## reaction SiN(C(CH3)(NCH(CH3)2))(CH(CH3)2)* → iPr-amd* + Si* on Ni-terminated δ-Ni2Si(100) (axes b < a < c), iPr-amd: N,N'-diisopropylacetamidinate
optB88-vdW//rev-vdW-DF2 results
remark: not checked against measurements; the surface itself rearranges
reaction energy with each species adsorbed separately: 0.17 eV

## polar Pca2₁ phase of Hf0.5Zr0.5O2 with 6.25 cat.% Al and compensating vacancies on 1.56% of O sites, ε = 0% (biaxial), (111) film, Hf15Zr15Al2O63 SQS supercell, uniform P reversal along the tetragonal-mediated path
r²SCAN+rVV10 results
remark: not checked against measurements; the tetragonal structure is distorted
ferroelectric switching barrier: 49.2 meV per formula unit
energy of the switched state relative to the initial state, with the dopant sites unchanged: 37.6 meV per formula unit
spontaneous polarisation along c, taken as half the switched charge: 42.8 μC/cm²
out-of-plane Ps: 25.0 μC/cm²

## C2H5(ads) → CH3CH(ads) + H(ads) on the Mo(111) surface
rev-vdW-DF2 results
remark: this method missed its lab check
forward activation barrier from the adsorbed reactant: 0.71 eV

## Ir (Fm-3m), free-standing 1.78 nm thick (111) film, 8 atomic layers
r2SCAN results
remark: not checked against measurements
E − E_bulk per atom at 0 K: 0.250 eV atom⁻¹
surface excess energy based on nominal area at 0 K: 2.50 J/m2

## RhCl3 + H → RhCl2 + HCl reaction with all species adsorbed on Al/Rh-terminated RhAl(110)
RPBE//rev-vdW-DF2 results
remark: only an estimate, as no saddle converged
activation energy relative to the separately adsorbed reactants: 0.37 eV

## non-crystalline In-Ga oxide of metal composition In:Ga = 3:1, O atom (neighbours Ga at 1.86 Å (which has 3 O), In at 2.21 Å (6 O), In at 2.27 Å (5 O); 3.04 Å from the defect) at an O vacancy (charge +1; the missing O was bonded to 2 In and 1 Ga; nearest metals Ga at 1.8 Å, In at 2.5 Å, In at 2.6 Å, Ga at 2.9 Å and In at 3.6 Å)
LAK on r²SCAN geometries results
remark: a learned potential made the glass; it may ionize in a larger cell; this form is never the stable one in HSE06
Ns↑ − Ns↓ in the atom's PAW sphere: 0.005 electrons
p-orbital spin population in the atom's PAW sphere: 0.063 electrons

## P42/nmc tetragonal HfO2, Mg on 3.12% of cation sites, compensating O vacancies on 1.56% of O sites, in-plane lattice fixed to the polar phase's (111) plane at +3% biaxial strain, most stable orientation of this phase, one Hf31MgO63 special quasirandom structure
PBEsol results
remark: not checked against measurements; the tetragonal cell is distorted, and is tetragonal only on average
theoretical band gap (counting any defect levels): 4.13 eV

## amorphous-phase InGaZnO4, Zn atom (bonded to 4 O; 1.99 Å from the defect) at an O vacancy (charge +2; the missing O was bonded to 2 In and 1 Zn; nearest metals Zn at 2.0 Å, In at 2.1 Å, In at 2.3 Å, Zn at 2.7 Å and Zn at 3.1 Å)
r2SCAN results
remark: such values missed their lab check; a learned potential made the glass
⁶⁷Zn quadrupolar coupling constant C_Q: 25.3 MHz
electric-field-gradient (EFG) asymmetry η: 0.43

## O adsorbed on free-standing single-layer TiS3
r²SCAN+rVV10 results
remark: the same atoms are lower as another defect; such values missed their lab check
donor level (1+/0) above Ev: -0.07 eV
donor level (1+/0) below Ec: 0.59 eV
(+1/0) charge transition level relative to the vacuum level: -5.66 eV

## amorphous SiO2 with one OH group to six Si (modelled as Si36O75H6), reaction Si-OH + H2 → Si-H + H2O of one molecule with one Si-OH bond, at one 1.62 Å bond picked for a low transition state, with the attacked Si bonded to 4 O, and the leaving O to 1 H and 1 Si at an angle of 114° to the bond
rev-vdW-DF2 on r²SCAN+rVV10 geometries results
remark: the same calculation in r2SCAN+rVV10 missed its lab check on reaction energies; the glass is a bond-switching model
overall reaction energy from the separated molecule and glass to the reacted glass and gaseous by-product (negative if exothermic): 1.09 eV

## 2H-WS2 (P63/mmc) with Nb on 3.12% of the W sites (5.7×10²⁰ cm⁻³), bulk layered crystal, periodic array of neutral dopants, at the undoped r2SCAN+rVV10 lattice, no spin-orbit coupling
HSE06 on r²SCAN+rVV10 geometries results
remark: not checked against measurements
valence band maximum minus Fermi energy for the pristine crystal with an equal number of holes in the rigid-band picture: 0.382 eV
DOS at the Fermi level in the rigid-band approximation (undoped host, same hole density): 2.5e+21 per eV per cm³

## near-interface H interstitial at coherently strained Al0.25Ga0.75N on GaN(0001), site in GaN, distance to interface 1 = 5.3 Å, GaN(0001) of Ga polarity next to Al0.25Ga0.75N, q = +1: bound to 1 N, q = -1: bound to 3 Ga
TASK results
remark: one site in one model; a metastable level in HSE06; the same calculation in HSE06 missed its lab check
Et − Ev (0/-1), GaN: 1.47 eV

## SiF2I2* → SiFI2* + F* on the Si-terminated tetragonal MoSi2(112) surface
harmonic transition-state theory on RPBE//rev-vdW-DF2 results
remark: the reactant is unbound in this method, so this means little
log10(k1/s⁻¹), forward step, T = 200 °C: 1.2
log10(k1/s⁻¹), forward step, T = 300 °C: 3.3
log10(k1/s⁻¹), forward step, T = 400 °C: 4.8

## gaseous SnCl2(SMe2)⁻, doublet, in loosely held pieces, anion of: dichloro(dimethyl sulfide)tin
ωB97X-D3(BJ) results
Hirshfeld partial charge on tin: -0.10 e
charge on each chlorine atom by Hirshfeld partitioning: -0.38 e
integrated spin density on the Sn atom (Hirshfeld partitioning): 0.87
Hirshfeld ρs per Cl atom: 0.05

## He + Pt system (two neutral atoms in free space), pair potential normalized to the Coulomb repulsion of the bare nuclei, lowest electronic state obtained
scalar-relativistic r²SCAN results
remark: not checked against measurements
Coulomb screening factor for atoms 0.35 Å apart: 0.109
Coulomb screening factor for atoms 0.4 Å apart: 0.0879
Coulomb screening factor for atoms 0.45 Å apart: 0.0708
Coulomb screening factor for atoms 0.5 Å apart: 0.0571

## ZrCl4 adsorbed on the clean Pd(111) surface, molecularly adsorbed at 0.95 per nm²
r²SCAN+rVV10 results
remark: this method missed its lab check
adsorption energy, defined as E(adsorbate/surface) − E(surface) − E(free adsorbate): -2.39 eV

## Rh_4 on α-cristobalite SiO2(101) with 4.9 F/nm², adsorption only, no surface reaction
HSE06+D3(BJ)//r²SCAN+rVV10 results
remark: the same calculation in r2SCAN+rVV10 missed its lab check; rests on an intact structure that is metastable against reacting with the surface; the flat form isn't level
energy of the heaped or upright form less the flat-lying form: -0.17 eV

## first-order saddle point along the gas-phase silylation pathway from RhCl(CO)2 + SiH2Cl2 to Rh(SiHCl2)(CO)2 + HCl, singlet channel, step 2 out of 2
ωB97X-D3(BJ) results
hydrogen–chlorine distance for the bond that the reaction forms: 1.52 Å
Mayer bond order of the H–Cl bond formed in the reaction: 0.54

## the gas-phase reaction Al(CH3CH(CH3)O)(N(CH3)2)2 → AlH(N(CH3)2)2 + CH3C(CH3)O
rev-vdW-DF2//PBE0-D3(BJ) results
remark: not checked against measurements
298 K enthalpy of reaction: 157.2 kJ/mol

## Ti (P6_3/mmc), aluminum atoms randomly occupying titanium lattice sites, 12.0 defects per 100 lattice sites
PBEsol results
theoretical density: 4.56 g/cc
(V − V_perfect)/V_perfect at equal number of lattice sites (uncertainty ≥ 0.5 pp): -1.2 %

## gaseous WH2, name: tungsten dihydride
ωB97M-V//ωB97X-D3(BJ) results
2S+1 (ground state): 5

## yttrium-doped wurtzite Al0.83Sc0.17N (2.08% of cation sites), zero external stress, random alloy modelled by one Al39Sc8YN48 SQS
PBEsol results
longitudinal wave velocity along the c axis at constant electric displacement: 9.34 km/s

## one Sb atom on free-standing monolayer 1H-MoS2 with two S vacancies, one in each face and as close as they can be
r²SCAN+rVV10 results
remark: not checked against measurements
energy barrier for passing through the monolayer from the landing site: 3.57 eV

## 4H-SiC(0001) covered with H, reaction SiH4(g) + H* → SiH3* + H2(g) (exchange with a surface group; the molecule's Si atom gives one of its own H atoms to the leaving group, and takes the surface's) at a surface Si atom, 0.98 nm² supercell
r²SCAN+rVV10 results
remark: the saddle covers only part of the step
ZPE(TS) − ZPE(adsorbed state): -0.12 eV
zero-point vibrational energy (ZPVE) correction to the TS energy, relative to the separated reactants: -0.10 eV

## InP, oxygen–hydrogen complex (O_P–H_i), global-minimum configuration found for each charge state
DD-r²SCAN results
ΔV_rel (q = +2, EF = EV): 11.5 Å^3
trace of the relaxation volume tensor for q = +2, EF at the CBM: 39.6 Å^3
(dE_f/dε_∥)_min over orientations, (001) biaxial strain, tension positive, q = +2, EF = E_VBM: -64 meV/%
maximum dE_f/dε over defect orientations for biaxial tensile strain in the (001) plane, q = +2, EF at the VBM: -12 meV/%
dE_f/dε for uniaxial stress ∥ [110] (ε > 0 in tension, q = +2, EF = E_VBM, min. over orientations): -36 meV/%
max. dE_f/dε over orientations (uniaxial stress ∥ [110], tensile ε > 0, q = +2, EF = E_VBM): 17 meV/%

## gas-phase ligand exchange Pt(MeCp)(CH3)3 + Al(CH3)2Cl → Pt(MeCp)(CH3)2Cl + Al(CH3)3
ωB97M-V//ωB97X-D3(BJ) results
remark: not checked against measurements
298 K enthalpy of the transition structure for elementary step 1 of 2 on the singlet PES relative to infinitely separated reactants: 55.5 kJ/mol

## otherwise H-covered diamond(001)-2×1, reaction CH3* → CH2* + H* (decomposition of an adsorbed fragment; the group's H moves to a surface C atom that is bonded to its site) at the two atoms of one dimer (C-CH3 and bare C), 1.01 nm² supercell
HSE06-D3(BJ)//r²SCAN+rVV10 results
remark: r2SCAN+rVV10 missed its lab check on barriers
reaction barrier: 1.62 eV
reverse activation barrier Ea(rev): 1.88 eV

## an isolated pair of neutral V and Ge atoms, lowest electronic state found, classical scattering by the repulsive part of the potential, by centre-of-mass energy
scalar-relativistic ωB97M-V results
remark: not checked against measurements
transport cross-section σtr at E = 100 eV: 3.68 Å²
transport cross-section σtr at E = 300 eV: 2.23 Å²
transport cross-section σtr at E = 1000 eV: 1.12 Å²
transport cross-section σtr at E = 3000 eV: 0.574 Å²

## Sn-substituted InAs (F-43m, 1.56% Sn occupancy on the In site, 2.8×10²⁰ cm⁻³), neutral dopants in a periodic supercell, lattice constants fixed at the undoped r2SCAN+rVV10 values, without SOC
TASK on r²SCAN geometries results
remark: not checked against measurements
rigid-band EF − E_CBM of the pure host at equal electron concentration: 1.131 eV
density of states at the Fermi energy for a rigid-band model of the pristine host with equal electron density: 1.2e+21 per eV per cm³

## reaction La(SiH3)Cl2(g) + e⁻ → LaCl2⁺(g) + SiH3(g) + 2e⁻
B2GP-PLYP-D3(BJ)//ωB97X-D3(BJ) results
remark: not checked against measurements
thermochemical threshold at 0 K: 8.27 eV

## non-crystalline In-Zn oxide of metal composition In:Zn = 5:1, In atom (neighbours O at 2.06, 2.10, 2.11 and 2.12 Å; H at 2.41 Å; nearest metal In at 3.48 Å; 2.41 Å from the defect) at an O vacancy holding two H (charge +1; as two H on metals; the missing O was bonded to 3 In; nearest metals In at 2.1 Å, In at 2.1 Å, In at 2.2 Å, Zn at 3.3 Å and Zn at 3.4 Å)
HSE06 on r²SCAN geometries results
remark: a learned potential made the glass; the structure isn't a minimum in HSE06; this method's Ga and In couplings were 30 to 70% too small in two measured radicals; the isotropic part lacks core polarization; this form is never the stable one in HSE06
isotropic hyperfine parameter a for In-115: -138 MHz
smallest-magnitude eigenvalue of the In-115 hyperfine matrix: -130 MHz
principal value of A(¹¹⁵In) with the second-largest magnitude: -141 MHz
A_max(¹¹⁵In) (hyperfine principal value of largest magnitude): -143 MHz

## bare RuAl(110), C atom (bonded to 3 H and C; one of 3 alike) of intact adsorbed tBuNH2, coverage 1.00 per nm²
r²SCAN+rVV10 results
shortest C–H bond length: 1.09 Å
longest C–H bond length: 1.11 Å
carbon–carbon bond length: 1.52 Å
z − z(top heavy atom of the adsorbate-free surface): 3.1 Å